Computed values

Q: What does r2SCAN give for Ni6Pd2Sn3Sb (Pmm2, orthorhombic)?
A: The compression modulus is 140 GPa.

Task: estimate the HSE06 result for the (11-20) surface of ScAgTe2 (R3m) (4.2 Å film).
Answer: calculated electronic band gap 2.3 eV

Q: What does SevenNet-0 (machine-learned potential) give for a neutral zinc monovacancy (VZn) in Sr2ZnO3 (Immm, orthorhombic) (30-atom supercell, elemental reference states)?
A: The E_f is 3.3 eV.

Task: estimate the PET-OMat-S (machine-learned potential) result for Sr3Au6Zn3AlGa2 (F222, orthorhombic).
Answer: compression modulus 62 GPa

Task: estimate the rVV10 result for a neutral Bi interstitial in Bi2SbSe3 (P-3m1) (36-atom cell, from the pure elements).
Answer: E_f 1.9 eV

Q: What does HSE06+D3(BJ) give for a neutral sulfur monovacancy (VS) (site 8 of 10) in TiSn3NbS10 (P3m1, trigonal) (45-atom supercell, elemental reference states) (remark: doubtful: it includes the strain energy of another functional's geometry)?
A: The E_f is 2.7 eV.

Task: estimate the HSE06 result for the (110) surface of Pb4SnSeTe4 (I4mm) (9.5 Å film).
Answer: calculated electronic band gap 1.0 eV

Task: estimate the r2SCAN+D3(BJ)-ATM result for the (010) surface of Sr3In4Al2 (C2/m) (9.7 Å film).
Answer: surface energy 0.9 J m-2

Q: What does PBEsol give for YCoSi (P4/nmm)?
A: The cell parameter a is 3.903 Å and the cell parameter along the c axis is 6.637 Å.

Q: What does PET-MAD-S 1.6 (machine-learned potential) give for IrRh (Pmmn, orthorhombic)?
A: The ΔHf is 0.0 eV per atom.

Q: What does PBEsol give for Nb5Pt4Cu (P4/mmm, tetragonal)?
A: The volume is 16 Å^3/atom.

Q: What does PBEsol give for a (110)-oriented V2Au3 surface (P4/nmm, tetragonal) (9.3 Å thick layer) (remark: not the ground state)?
A: The E_vac − EF is 4.9 eV.

Q: What does PBEsol+D3(BJ) give for a neutral selenium monovacancy (VSe) (site 3 of 3) in In3GaSe3S (R3m, rhombohedral) (cell size N_atoms = 32)?
A: The calculated maximum gap around the Fermi energy is 0.450 eV and the calculated HOMO-LUMO gap is 0.450 eV.

Q: What does PET-OMat-S (machine-learned potential) give for Pd2Ge2SeS (P21)?
A: The transverse acoustic velocity vT in polycrystalline form is 2.574 km/s and the elastic-constant Debye temperature TD is 324.2 K.

Task: estimate the HSE06 result for HfTiCr6C4N4 (P-1, triclinic).
Answer: calculated electronic band gap 0.0 eV

Task: estimate the MACE-MPA-0 (machine-learned potential) result for Pb4SnSSe4 (C2/m).
Answer: compression modulus 45 GPa

Q: What does PBEsol give for Al substituting for Pt in Rh2Pt (P-3m1) (1 in 9)?
A: The N(E) within ~0.4 eV of EF is 1.339 states/eV per atom.

Q: What does PBEsol give for YPt2Ge2 (P4/nmm)?
A: The N(E) within ~0.4 eV of EF is 0.514 states/eV per atom.

Q: What does HSE06 give for K4Na2AsBi (P-6m2, hexagonal)?
A: The calculated maximum gap around the Fermi energy is 0.422 eV and the calculated HOMO-LUMO gap is 0.422 eV.

Task: estimate the HSE06 result for a (110)-oriented Mn2Fe3Pt2Ni3 surface (P4mm, tetragonal) (7.3 Å thick layer) (remark: not the ground state; doubtful: it includes the strain energy of another functional's geometry).
Answer: surface energy 1.8 J m-2

Task: estimate the PBEsol result for Ba2IrGaN (P4/mmm, tetragonal).
Answer: N(E) within ~0.4 eV of EF 0.573 states/eV per atom, G_VRH 22.87 GPa, Hill Young's modulus EH 61.54 GPa, elastic stiffness coefficient c11 95.61 GPa, elastic stiffness coefficient c12 21.17 GPa and elastic stiffness coefficient c13 32.11 GPa

Task: estimate the r2SCAN result for the (101) surface of MoPt5Cu4 (P4/mmm) (5.4 Å film).
Answer: N(E) within ~0.2 eV of EF 0.799 states/eV per atom

Q: What does LDA give for a neutral yttrium monovacancy (VY) in YIn3Te4 (R-3m, rhombohedral) (cell size N_atoms = 32)?
A: The N(E) within ~0.4 eV of EF is 0.333 states/eV per atom.

Task: estimate the HISS result for substitutional phosphorus on the boron site (PB) in Pd2B (Pnnm, orthorhombic) (1 out of 8).
Answer: N(E) within ~0.4 eV of EF 0.181 states/eV per atom